First-principles data

r²SCAN+rVV10 run on bare TiN(100), reaction [CH3O3S]* + Mo(CO)6 → [CH3O3S]Mo(CO)5* + CO at a full inhibitor layer of methanesulfonic acid (bound by MeSO3H → CH3SO3* + ½ H2; 5.6 per nm²), 1.78 nm² cell finished: d(Mo–O) of the reacting pair at the TS = 3.26 Å, d(Mo–C) of the reacting pair at the TS = 3.24 Å
r²SCAN+rVV10 run on pristine W(110), reaction [C4H9S]* + Ru(EtCp)2 → EtCp* + [C4H9S]Ru(EtCp) (Ru(EtCp)2 = bis(ethylcyclopentadienyl)ruthenium) at a full inhibitor layer of butanethiol (bound by BuSH → C4H9S* + ½ H2; 6.1 per nm²), A = 1.48 nm² per cell (remark: not checked against measurements; an inhibitor lifts off the surface, over an unknown barrier; from a constrained structure, not a true saddle; its electronic state is in doubt) finished: apparent barrier (transition state vs. separated reactants) = 7.74 eV, surface reaction barrier starting from the adsorbed state = 8.19 eV
optB88-vdW//r²SCAN+rVV10 run on pristine Mo(110), reaction MoO2Cl2 → MoO2Cl* + Cl* at a full inhibitor layer of iodoethane (bound by EtI → C2H5* + I*; 2.6 per nm²), A = 1.54 nm² per cell (remark: not checked against measurements; the inhibitors move aside, over an unknown barrier) finished: energy change of reaction from isolated reactants to adsorbed products = -3.07 eV
transition-state theory on optB88-vdW//r²SCAN+rVV10 run on amorphous Si3N4 with 4.3 NH2 and 4.3 NH per nm², carrying the product of N-H* + Ru(dmpd)2 → N-Ru(dmpd)* + Hdmpd, reaction Ru(dmpd)* + H2 → RuH(dmpd)* + H* (with that H on an atom that held the fragment), 1.16 nm² cell, gas at 10 Pa (remark: not checked against measurements; its edge-sharing tetrahedra may be unusually reactive; one patch of a glass that a learned potential made; the precursor's own reaction is doubtful; the product can fall back, so it assumes a further step that takes 1 s; the slab has a lower form) finished: log₁₀ of the net reaction rate per surface site (s⁻¹) at 150 °C, side reactions ignored = -10.2, log₁₀ of the net reaction rate per surface site (s⁻¹) at 250 °C, side reactions ignored = -10.3, log₁₀ of the net reaction rate per surface site (s⁻¹) at 350 °C, side reactions ignored = -10.4, log₁₀ of the net reaction rate per surface site (s⁻¹) at 450 °C, side reactions ignored = -10.5